K substituting for Ba in BaPd5 (space group P6/mmm) (1 in 6) was studied in optB88-vdW (remark: doubtful: it includes the strain energy of another functional's geometry), where its substitution energy equals 2.17 eV.